Computed values

With r²SCAN, we obtain for an O atom (neighbours Ga at 1.92 Å (which has 4 O), Ga at 1.94 Å (4 O), Zn at 2.00 Å (3 O), Zn at 2.34 Å (4 O); 2.68 Å from the defect) at an O vacancy (charge 0; the missing O was bonded to 2 In and 2 Zn; nearest metals In at 1.7 Å, Zn at 1.9 Å, In at 2.1 Å, Zn at 2.1 Å and Ga at 3.4 Å) in amorphous InGaZnO4 of low density (5.24 g/cm³) (remark: such values missed their lab check; a learned potential made the glass) a ¹⁷O quadrupole coupling C_Q (eQV_zz/h) of 3.38 MHz and an asymmetry parameter η of the electric field gradient tensor of 0.40.